First-principles data

[ωB97X-D3(BJ)] gaseous NbPhCl4⁺, doublet, cation of: tetrachloro(phenyl)niobium: Nb Hirshfeld charge = 0.76 e, summed Hirshfeld atomic charges of the phenyl ligand = 0.47 e, least positive Hirshfeld partial charge among the chlorine atoms = -0.09 e, most positive Hirshfeld charge on a single Cl atom = -0.04 e, Hirshfeld Nα − Nβ for the Nb atom = 0.04, Hirshfeld group spin population of the phenyl fragment = 0.77